Within LAK, TaNb7N8 [P2/m] (remark: doubtful: it includes the strain energy of another functional's geometry) is found to have a ΔH$_f$ of -1.01 eV/atom.
Ta$_2$S$_5$ [Pbam] was studied in PET-MAD-S 1.6 (machine-learned potential), where its ΔH$_f$ equals -0.82 eV/atom.
Mg$_3$Zn$_4$O$_7$ [R3m] (R3m site ordering, fraction of unlike pairs = 14%) was studied in SevenNet-l3i5 (machine-learned potential), where its ΔH$_f$ equals -1.93 eV/atom.
CeMoSi [P4/nmm] was studied in PBEsol, where its ΔH$_f$ equals -0.37 eV/atom.
Experimentally, RuSi (phase not stated) has a formation enthalpy of -84.5 kJ/mol (298 K). Within r2SCAN, FeSi-type RuSi is found to have a ΔH$_f$ of -0.65 eV/atom.
Within LDA, Zr3NbO8 [Pmm2] is found to have a ΔH$_f$ of -3.59 eV/atom.
Within r2SCAN, Hf$_5$O$_4$N [R$\bar{3}$m] is found to have a ΔH$_f$ of -2.23 eV/atom.
Zr$_2$HfO$_6$ [I4/mmm] was studied in PBEsol, where its ΔH$_f$ equals -3.53 eV/atom.
MoSeTe [P$\bar{6}$m2] was studied in r2SCAN+D3(BJ), where its ΔH$_f$ equals -0.50 eV/atom.
Within RPBE, Sc$_2$S$_2$Se [P$\bar{3}$m1] (remark: doubtful: it includes the strain energy of another functional's geometry) is found to have a ΔH$_f$ of -1.43 eV/atom.
Sn2HfRuO6 [C2/m] was studied in TPSS (remark: doubtful: it includes the strain energy of another functional's geometry), where its ΔH$_f$ equals -1.76 eV/atom.
TiNbSe$_4$ [Cmmm] was studied in MACE-MPA-0 (machine-learned potential), where its ΔH$_f$ equals -0.81 eV/atom.
Within LDA, ordered MgS$_{0.4}$Se$_{0.4}$Te$_{0.2}$ [R3m] is found to have a ΔH$_f$ of -1.26 eV/atom.
Pd$_3$Nb$_2$Se$_8$ [Pbam] was studied in PBEsol, where its ΔH$_f$ equals -0.64 eV/atom.
Within PBEsol, Ba$_3$Sc$_2$O$_6$ [I4/mmm] is found to have a ΔH$_f$ of -3.13 eV/atom.
Within PET-OMat-S (machine-learned potential), a sheet of Hf$_3$NbSe$_8$ is found to have a ΔH$_f$ of -1.19 eV/atom.
ordered GaP$_{0.25}$Sb$_{0.75}$ [Pmm2] was studied in LDA (remark: doubtful: it includes the strain energy of another functional's geometry), where its ΔH$_f$ equals -0.16 eV/atom.
Cu$_4$InGe [P$\bar{6}$m2] was studied in PET-MAD-S 1.6 (machine-learned potential), where its ΔH$_f$ equals 0.13 eV/atom.
GdCo$_4$Al [P6/mmm] was studied in PBE+U, where its ΔH$_f$ equals -0.26 eV/atom.
Within SevenNet-0 (machine-learned potential), a sheet of AlVSe$_4$ is found to have a ΔH$_f$ of -0.68 eV/atom.
Within PBEsol, TiVSiGe [Pmm2] (remark: doubtful: it includes the strain energy of another functional's geometry) is found to have a ΔH$_f$ of -0.40 eV/atom.
ordered PtGe$_{0.25}$Si$_{0.75}$ [Pmn2$_1$] was studied in PBEsol, where its ΔH$_f$ equals -0.67 eV/atom.
Ge2ZrTiO6 [Amm2] was studied in PBE, where its ΔH$_f$ equals -2.28 eV/atom.
Within PBE, In$_2$GaN$_2$As [Imm2] (remark: doubtful: it includes the strain energy of another functional's geometry) is found to have a ΔH$_f$ of 0.01 eV/atom.